DFT results

Formula, Symmetry, System, Theory, Result
Σ83 (735)[11-2] symmetric tilt grain boundary in rock-salt TaC, -, -, r²SCAN, minimum C-C distance 1.56 Å; shortest C-Ta contact 2.07 Å; minimum Ta-Ta distance 2.71 Å
C, Fd-3m, "under a constant hydrostatic pressure of 8 GPa, in tension along [111], other stresses relaxed, stress and strain counted from the hydrostatic state", r²SCAN, shortest C–C bond length at peak stress among bonds present in the unstrained crystal 1.53 Å; length of the longest original C–C bond at the stress maximum 1.81 Å